Simulation summary

We ran r²SCAN+rVV10 on (In, Ta) co-doped monoclinic ZrO2 (P21/c) with 12.5% In and 12.5% Ta on the cation sites (stress-free, Zr24In4Ta4O64 SQS supercell, one configuration) and found that its effective coordination number of In is 6.5, its mean bond distance of In to its bonded neighbours is 2.188 Å, its effective coordination number of Zr is 6.7, its mean bond distance of Zr to its bonded neighbours is 2.140 Å, its effective coordination number of Ta is 6.5 and its mean bond distance of Ta to its bonded neighbours is 2.042 Å.

We ran r²SCAN+rVV10 on (In, Nb) co-doped monoclinic HfO2 (P21/c) with 12.5% In and 12.5% Nb on the cation sites (stress-free, Hf24In4Nb4O64 SQS supercell, one configuration) and found that its effective coordination number of In is 6.5, its mean bond distance of In to its bonded neighbours is 2.181 Å, its effective coordination number of Hf is 6.7, its mean bond distance of Hf to its bonded neighbours is 2.124 Å, its effective coordination number of Nb is 6.4 and its mean bond distance of Nb to its bonded neighbours is 2.039 Å.

We ran r²SCAN+rVV10 on anatase-phase TiO2 in which 2 In and 1 W replace Ti atoms in a cell of 8 formula units (stress-free P1 structure, lowest-energy arrangement identified) (remark: not checked against measurements) and found that its effective coordination number of In is 5.9, its largest indium shift from the ideal position is 0.08 Å, its average W–ligand bond length is 1.901 Å, its shortest W–X bond (X = any bonded atom) is 1.852 Å, its effective coordination number of W is 5.8 and its largest tungsten shift from the ideal position is 0.09 Å.

When In+Ta co-substituted Hf0.5Zr0.5O2 with the tetragonal P42/nmc structure (cation-site fractions: 6.25% In, 6.25% Ta) (stress-free, Hf14Zr14In2Ta2O64 SQS supercell, one configuration) is calculated with r²SCAN+rVV10, the effective coordination number of In is 5.8, the mean bond distance of In to its bonded neighbours is 2.168 Å, the effective coordination number of Hf is 6.4, the mean bond distance of Hf to its bonded neighbours is 2.129 Å, the effective coordination number of Zr is 6.5 and the mean bond distance of Zr to its bonded neighbours is 2.148 Å.

We ran r²SCAN+rVV10 on polar Pca2₁ HfO2 with cation-site fractions of 3.12% In and 3.12% Nb (stress-free, Hf30InNbO64 SQS supercell, one configuration) and found that its effective coordination number of In is 6.7, its mean bond distance of In to its bonded neighbours is 2.196 Å, its effective coordination number of Hf is 6.8, its mean bond distance of Hf to its bonded neighbours is 2.131 Å, its effective coordination number of Nb is 6.5 and its mean bond distance of Nb to its bonded neighbours is 2.045 Å.

When polar orthorhombic (Pca21) HfO2 with In on 6.25% of the cation sites and Ta on 6.25% of the cation sites (stress-free, one quasi-random Hf28In2Ta2O64 cell) is calculated with r²SCAN+rVV10, the effective coordination number of In is 6.6, the mean bond distance of In to its bonded neighbours is 2.192 Å, the effective coordination number of Hf is 6.8, the mean bond distance of Hf to its bonded neighbours is 2.130 Å, the effective coordination number of Ta is 6.6 and the mean bond distance of Ta to its bonded neighbours is 2.045 Å.

When the antipolar Pbca phase of Hf0.5Zr0.5O2 with In substituted on 18.8% of the cation sites and 4.69% of the O sites vacant for charge compensation (stress-free, Hf13Zr13In6O61 SQS supercell, one configuration) is calculated with r²SCAN+rVV10, the effective coordination number of In is 6.0, the mean bond distance of In to its bonded neighbours is 2.182 Å, the effective coordination number of Hf is 6.5, the mean bond distance of Hf to its bonded neighbours is 2.122 Å, the effective coordination number of Zr is 6.6 and the mean bond distance of Zr to its bonded neighbours is 2.142 Å.

When antipolar orthorhombic Pbca HfO2 with cation fractions of 12.5% indium and 12.5% tantalum (stress-free, Hf24In4Ta4O64 SQS supercell, one configuration) is calculated with r²SCAN+rVV10, the effective coordination number of In is 6.7, the mean bond distance of In to its bonded neighbours is 2.199 Å, the effective coordination number of Hf is 6.8, the mean bond distance of Hf to its bonded neighbours is 2.133 Å, the effective coordination number of Ta is 6.7 and the mean bond distance of Ta to its bonded neighbours is 2.047 Å.

We ran r²SCAN+rVV10 on HfO2 in the orthorhombic Pbcn structure with 18.8% In on the cation sublattice and 4.69% charge-compensating vacancies on the O sublattice (stress-free, Hf26In6O61 SQS supercell, one configuration) and found that its effective coordination number of In is 5.1, its mean bond distance of In to its bonded neighbours is 2.115 Å, its effective coordination number of Hf is 5.7, its mean bond distance of Hf to its bonded neighbours is 2.076 Å, its effective coordination number of O is 2.9 and its mean bond distance of O to its bonded neighbours is 2.083 Å.